r2SCAN+rVV10 run on amorphous Zr89Hf11 oxide (remark: a learned potential made the glass; this method failed its lab check; its conductivities tend to be low) finished: thermal conductivity at 100 K from Allen-Feldman theory = 0.492 W/m-K, thermal conductivity at 150 K from Allen-Feldman theory = 0.704 W/m-K, thermal conductivity at 200 K from Allen-Feldman theory = 0.856 W/m-K, thermal conductivity at 250 K from Allen-Feldman theory = 0.961 W/m-K, thermal conductivity at 400 K from Allen-Feldman theory = 1.12 W/m-K, thermal conductivity at 500 K from Allen-Feldman theory = 1.17 W/m-K
r2SCAN+rVV10 run on non-crystalline (HfO2)0.62(SiO2)0.38 (remark: a learned potential made the glass; this method failed its lab check; its conductivities tend to be low) finished: thermal conductivity at 100 K from Allen-Feldman theory = 0.341 W/m-K, thermal conductivity at 150 K from Allen-Feldman theory = 0.462 W/m-K, thermal conductivity at 200 K from Allen-Feldman theory = 0.552 W/m-K, thermal conductivity at 250 K from Allen-Feldman theory = 0.619 W/m-K, thermal conductivity at 400 K from Allen-Feldman theory = 0.735 W/m-K, thermal conductivity at 500 K from Allen-Feldman theory = 0.775 W/m-K
r2SCAN+rVV10 run on non-crystalline Hf0.62Si0.38O0.979N0.68 (remark: a learned potential made the glass; this method failed its lab check; its conductivities tend to be low) finished: thermal conductivity at 100 K from Allen-Feldman theory = 0.331 W/m-K, thermal conductivity at 150 K from Allen-Feldman theory = 0.461 W/m-K, thermal conductivity at 200 K from Allen-Feldman theory = 0.564 W/m-K, thermal conductivity at 250 K from Allen-Feldman theory = 0.643 W/m-K, thermal conductivity at 400 K from Allen-Feldman theory = 0.783 W/m-K, thermal conductivity at 500 K from Allen-Feldman theory = 0.831 W/m-K
r2SCAN+rVV10 run on non-crystalline Hf0.85Si0.15O1.405N0.396 (remark: a learned potential made the glass; this method failed its lab check; its conductivities tend to be low) finished: thermal conductivity at 600 K from Allen-Feldman theory = 0.910 W/m-K
r2SCAN+rVV10 run on amorphous Ge47S53 (remark: a learned potential made the glass; this method failed its lab check; its conductivities tend to be low) finished: thermal conductivity at 600 K from Allen-Feldman theory = 0.260 W/m-K
r2SCAN+rVV10 run on non-crystalline Ga15Ge9As20Te56 (at.%) (remark: a learned potential made the glass; this method failed its lab check; its conductivities tend to be low) finished: thermal conductivity at 100 K from Allen-Feldman theory = 0.123 W/m-K, thermal conductivity at 150 K from Allen-Feldman theory = 0.128 W/m-K, thermal conductivity at 200 K from Allen-Feldman theory = 0.131 W/m-K, thermal conductivity at 250 K from Allen-Feldman theory = 0.132 W/m-K, thermal conductivity at 400 K from Allen-Feldman theory = 0.133 W/m-K, thermal conductivity at 500 K from Allen-Feldman theory = 0.133 W/m-K
r2SCAN+rVV10 run on non-crystalline Si11C89 (at.%, mass density 3.020 g cm⁻³) (remark: a learned potential made the glass; this method failed its lab check; its conductivities tend to be low) finished: thermal conductivity at 600 K from Allen-Feldman theory = 2.42 W/m-K
r2SCAN+rVV10 run on non-crystalline In8Te20Se72 (at.%) (remark: a learned potential made the glass; this method failed its lab check; its conductivities tend to be low) finished: thermal conductivity at 100 K from Allen-Feldman theory = 0.130 W/m-K, thermal conductivity at 150 K from Allen-Feldman theory = 0.135 W/m-K, thermal conductivity at 200 K from Allen-Feldman theory = 0.137 W/m-K, thermal conductivity at 250 K from Allen-Feldman theory = 0.138 W/m-K, thermal conductivity at 400 K from Allen-Feldman theory = 0.140 W/m-K, thermal conductivity at 500 K from Allen-Feldman theory = 0.140 W/m-K